Simulation summary

Co2NiCu4 (P1) by DFT-PBEsol -> density of states within about 0.2 eV of the Fermi level 0.905 states/eV per atom, spin polarisation near the Fermi level -62.05 %, largest spin moment on one atom 1.548 μB
MoPt2 (Immm), -2% biaxial strain in the (010) plane by optB88-vdW -> density of states within about 0.2 eV of the Fermi level 0.621 states/eV per atom, mean Fermi velocity 5.410 10⁵ m/s
Ti2PtCuAl2 (P-6m2), -2.4% uniaxial strain parallel to [1-100] by optB86b-vdW -> density of states within about 0.2 eV of the Fermi level 0.922 states/eV per atom
MnP-type WP (Pnma), +0.75% uniaxial strain along [010] by DFT-r2SCAN -> density of states within about 0.2 eV of the Fermi level 0.371 states/eV per atom, energy relative to the unstrained cell 0.651 meV/atom, uniaxial stress, positive in tension 1.949 GPa
CdSe (Fm-3m), +1.8% shear strain between [110] and [001] by rSCAN (remark: doubtful: the average over energy may be far from the value at the Fermi level itself, and can even change the other way) -> density of states within about 0.2 eV of the Fermi level 0.172 states/eV per atom
LaW2SiGeC (P4mm) by r2SCAN+SOC -> density of states within about 0.2 eV of the Fermi level 0.362 states/eV per atom
Ta2SC (P63/mmc) by DFT-r2SCAN -> density of states within about 0.2 eV of the Fermi level 0.386 states/eV per atom
BaCaHg2As2 (P-3m1) by r2SCAN+D3(BJ) -> density of states within about 0.2 eV of the Fermi level 0.350 states/eV per atom
CuAgSn6 (R-3) by optB88-vdW -> density of states within about 0.2 eV of the Fermi level 0.452 states/eV per atom
Be4OsGe (F-43m), on the lattice of Be4FeGe by optPBE-vdW -> density of states within about 0.2 eV of the Fermi level 0.158 states/eV per atom, shear modulus (Hill average) 89.23 GPa, Young's modulus (Hill average) 238.5 GPa, elastic constant C11 470.2 GPa, elastic constant C12 129.6 GPa, elastic constant C44 56.12 GPa
La3PtGa5 (P-62m) by DFT-PBEsol -> density of states within about 0.2 eV of the Fermi level 0.533 states/eV per atom
TiSnSSe3, two-dimensional (2D) nanosheet by DFT-r2SCAN -> density of states within about 0.2 eV of the Fermi level 0.182 states/eV per atom
HfWSe4 (P2/m) by DFT-HSE06 -> density of states within about 0.2 eV of the Fermi level 0.422 states/eV per atom
BaZnPb2 (I4/mmm), +1.5% uniaxial strain parallel to [110] by DFT-HSE06 -> density of states within about 0.2 eV of the Fermi level 0.441 states/eV per atom
Rh3NiAl6 (Amm2) by DFT-r2SCAN -> density of states within about 0.2 eV of the Fermi level 0.436 states/eV per atom
Ti2Cu3 (I4/mmm), biaxial ε∥ = -1%, (001) plane by DFT-HSE06 -> density of states within about 0.2 eV of the Fermi level 0.379 states/eV per atom, spin polarisation near the Fermi level -21.93 %